Crystal; Symmetry; System; Method; Median MFP of heat-carrying phonons [nm]; Median v_g of heat-carrying phonons [km s⁻¹]; Median phonon scattering time for heat-carrying modes [ps]
RuSi4P4; P1; at 300 kelvin; r²SCAN; 210; 4.4; 44
goethite (FeO(OH)); Pnma; at 600 K; r2SCAN+U; 17; 3.7; 4.1